First-principles data

With optB88-vdW//rev-vdW-DF2, we obtain for Si3H8 adsorbed on the silicon-terminated (112) face of tetragonal MoSi2 already covered with 6.5 bromine atoms per square nanometer (surface cell area 1.24 nm²) (remark: the same calculation in rev-vdW-DF2 missed its lab check on clean surfaces; the surface itself rearranges; the layer has a lower arrangement that the search missed) an energy of adsorption (negative = exothermic) of -0.60 eV and an adsorption energy difference from the bare surface (positive if weaker) of 0.04 eV.
With rev-vdW-DF2, we obtain for interstitial oxygen just below the Ni/Si-terminated (010) surface of NiSi (in the b < a < c setting, O surface density 1.7 atoms/nm², most stable site in the first 2.15 Å below the surface) an O height above the topmost atoms of the clean surface of -1.73 Å, a minimum O–Si interatomic distance of 1.78 Å, a minimum O–Ni interatomic distance of 2.13 Å and a partial charge on O from Bader analysis of -1.65 e.
Calculations on the reaction Ni(Me-amd)2* → Ni(Me-amd)* + Me-amd* on Al/Ni-terminated NiAl(110) precovered with 2.4 Me-amd per nm² (1.64 nm² cell, Me-amd: N,N'-dimethylacetamidinate) with harmonic transition-state theory on r²SCAN+rVV10//rev-vdW-DF2 (remark: the same calculation in rev-vdW-DF2 missed its lab check on clean surfaces' barriers; an adsorbed state may be short-lived; the barrier may be far too high, as the path may not begin at the reactant's lowest pose; the saddle has no imaginary mode on a rigid slab; may be too fast, as any rise to the separated fragments isn't counted) yield a log10 kf(200 °C) in s⁻¹ of 7.2, a log10 kf(300 °C) in s⁻¹ of 8.5 and a log10 kf(400 °C) in s⁻¹ of 9.3.
With DFT-r2SCAN, we obtain for an O atom (bonded to 4 In; 3.97 Å from the defect) at interstitial H (charge +1; as a hydroxyl; nearest metals In at 2.5 Å, In at 2.7 Å, In at 2.7 Å, In at 2.8 Å and In at 2.9 Å) in amorphous InGaO_x (In/Ga = 2/1) (remark: not checked against measurements; a learned potential made the glass; without the cell's charged background, about 0.2 eV higher per unit of positive charge; with the core hole its sign may differ) an O 1s binding energy shift in the initial-state approximation, relative to the O mean in the pristine film of 0.23 eV and an initial-state O 1s core-level binding energy shift relative to the same atom in the defect-free structure of 0.09 eV.
With r²SCAN with half a core hole, we obtain for the O atom (of those within 4 Å) whose 1s level changes most at an O vacancy (charge +2) in amorphous mixed oxide of indium, gallium and zinc in the atomic proportions 1:4:1 (remark: such values missed their lab check; a learned potential made the glass; most sites include a lasting rearrangement of the glass) an O K-edge absorption onset averaged over the 3 sites bonded to 1 Ga and 2 Zn (0.25 Mb threshold, 1 eV broadening, calibrated to the measured ZnO peak) of 532.05 eV, an O K-edge absorption onset averaged over the 3 sites bonded to 2 In and 2 Ga (0.25 Mb threshold, 1 eV broadening, calibrated to the measured ZnO peak) of 531.89 eV, an O K-edge absorption onset averaged over the 5 sites bonded to 1 In and 2 Ga (0.25 Mb threshold, 1 eV broadening, calibrated to the measured ZnO peak) of 531.85 eV, a 3-site average of the K-shell photoabsorption threshold Eth of O in a coordination environment of 1 In, 1 Ga and 1 Zn (0.25 Mb crossing, 1 eV smearing, calibrated to the experimental ZnO peak position) of 531.62 eV, a mean O K-edge centroid energy for 34 sites (528–548 eV window, 1 eV broadening, calibrated against the experimental ZnO peak) of 539.00 eV and an O K-edge XANES centroid energy (min. of 34 sites, range 528–548 eV, broadening 1 eV, calibrated to the expt. ZnO peak) of 538.14 eV.
With CCSD(T)//ωB97X-D3(BJ), we obtain for the gas-phase ion-pair formation e⁻ + YCl2(NEtMe) → YCl(NEtMe)⁺ (rearranged) + Cl⁻ + e⁻ (remark: not checked against measurements) a thermochemical threshold Eth(0 K) of 7.43 eV.
Calculations on an O atom (bonded to 2 Ga; to 2 In and 1 Ga without the defect; 3.73 Å from the defect) at interstitial H (charge -1; as a hydroxyl; nearest metals Zn at 2.4 Å, Zn at 2.7 Å, In at 2.7 Å, In at 2.9 Å and In at 2.9 Å) in amorphous In-Ga-Zn oxide (In:Ga:Zn = 3:1:1) with LAK on r²SCAN geometries (remark: such values missed their lab check; a learned potential made the glass; metals trap two of the electrons, and in HSE06 such forms are almost never as stable as charge +1; includes a lasting rearrangement of the glass) yield a ¹⁷O quadrupolar coupling constant C_Q of -4.26 MHz.
Calculations on a nearest-neighbor O_{i}–Hf_{In} pair in bixbyite In2O3 (minimum-energy configuration at every charge state) with DFT-r2SCAN (remark: not checked against measurements) yield a relaxation volume of the defect with charge -1, electron chemical potential at the VBM of 6.0 Å^3, an Ω_rel for q = -1 with EF at the conduction-band minimum of 0.6 Å^3, a min. slope of formation energy vs. (001) biaxial tensile strain across orientational variants of the defect, q = -1, EF = VBM of -70 meV/%, a biaxial strain coefficient of the defect formation energy ((001) plane, tensile positive), highest value over all orientations, charge state -1, Fermi energy at the valence-band edge of -58 meV/%, a strain derivative of the defect formation energy for uniaxial stress along [110] (tensile strain positive), charge state -1, EF at the VBM, minimum over defect orientations of -47 meV/% and a strain coefficient of the formation energy (tension positive) for uniaxial loading along [110] with free lateral relaxation, most positive over orientations, charge -1, Fermi level at EV of 6 meV/%.
Calculations on the reaction O-H* + BCl3 + NMe3 → O-BCl2* + NMe3·HCl (first ligand exchange) on OH-terminated α-cristobalite SiO2(101) with 4.9 OH nm⁻² as single silanols (1.63 nm² supercell) with HSE06-D3(BJ)//r²SCAN+rVV10 with a ωB97M-V cluster correction (remark: not checked against measurements; other bonds change too) yield an energy of the separated products relative to the separated reactants of -1.33 eV, a reaction energy ΔE from non-interacting reactants to adsorbed products, desorption not included of -2.71 eV and a ΔE_des (gaseous product) of 1.38 eV.
With RPBE ΔSCF on r²SCAN+rVV10 geometries, we obtain for a C atom (bonded to 2 H and C, and to Ru of the surface) of intact adsorbed (2,4-dimethylpentadienyl)(ethylcyclopentadienyl)ruthenium on clean RuAl(110) (coverage = 1.00/nm2) (remark: not checked against measurements; partly dissociated, with a bond stretched by over 18%) a core-level C 1s binding-energy shift (relative to C bonded to 2 H, C and Ru in gaseous Ru(EtCp)(dmpd), after adding the adsorbate-free surface's work function) of -0.53 eV.
With DFT-r2SCAN, we obtain for interstitial H near the interface of Hf0.5Zr0.5O2/SiO2 on Si(001) (1.7 Å into the amorphous SiO2 from interface 2, the first interface of SiO2 with Hf0.5Zr0.5O2, bonded to 1 O at charge +1, bonded to 2 Hf at charge -1) (remark: one site in one model; one charge is only metastable; its depth differs with its charge; the same calculation in HSE06 missed its lab check) a thermodynamic charge-state transition energy (0/-1) from the top of the silicon valence band of -1.94 eV.
Calculations on an In atom (bonded to 5 O; 2.60 Å from the defect) at an O vacancy holding two H (charge 0; as two H on metals; the missing O was bonded to 1 In, 1 Ga and 2 Zn; nearest metals Ga at 1.6 Å, Zn at 1.9 Å, In at 2.5 Å, Zn at 2.7 Å and Zn at 3.4 Å) in amorphous mixed oxide of indium, gallium and zinc in the atomic proportions 4:2:3 with DFT-r2SCAN (remark: not checked against measurements; a learned potential made the glass; with the core hole its sign may differ) yield an In 1s binding energy shift in the initial-state approximation, relative to the In mean in the pristine film of -0.19 eV and an initial-state In 1s core-level binding energy shift relative to the same atom in the defect-free structure of 0.02 eV.